Calculated properties

vitreous SrTiO3, reaction Ti-O + HCl → Ti-Cl + H-O of one molecule with one Ti-O bond, Ti–O scission at a site chosen as representative, 1.8 Å bond, target Ti bound to 4 O, leaving-group O shared by 1 Ti and 3 Sr at 109°, 114° and 124° to the cleaved bond
functional: PBE0-D3(BJ) on r²SCAN+rVV10 geometries
remark: a learned potential made the glass
computed HOMO–LUMO gap at Γ of the initial molecule-free cell: 5.25 eV

vitreous Ta3N5, reaction Ta-N + HCl → Ta-Cl + H-N of one molecule with one Ta-N bond, for a single typical 2.04 Å bond, target Ta 5-fold coordinated by N, leaving N 4-fold by Ta at 97°, 98° and 140° to the bond
functional: r²SCAN+rVV10
remark: a learned potential made the glass
computed HOMO–LUMO gap at Γ of the initial molecule-free cell: 1.62 eV

vitreous GeS2, reaction Ge-S + NH3 → Ge-NH2 + H-S of one molecule with one Ge-S bond, representative scissile bond of 2.22 Å, attacked Ge center 4-fold coordinated by S, departing S 2-fold by Ge with a bond angle of 100°
functional: PBE0-D3(BJ) on r²SCAN+rVV10 geometries
remark: a learned potential made the glass
computed HOMO–LUMO gap at Γ of the initial molecule-free cell: 2.79 eV
computed zone-centre energy gap of the cell before the neighbouring molecule reacts: 2.71 eV
computed Γ–Γ gap of the periodic cell in the product configuration: 2.72 eV

amorphous SiOₓ with x = 1.5 (modelled as Si44O66), reaction Si-Si + HCl → Si-Cl + H-Si of one molecule with one Si-Si bond, at one 2.37 Å bond picked as typical, with the attacked Si bonded to 3 O and 1 Si, and the leaving Si to 2 O and 2 Si at angles of 99°, 109° and 117° to the bond
functional: PBE0-D3(BJ) on r²SCAN+rVV10 geometries
remark: the glass is a bond-switching model
computed HOMO–LUMO gap at Γ of the initial molecule-free cell: 5.01 eV
computed zone-centre energy gap of the cell before the neighbouring molecule reacts: 5.04 eV
computed zone-centre energy gap of the cell at the reaction's saddle point: 4.85 eV
computed Γ–Γ gap of the periodic cell in the product configuration: 4.99 eV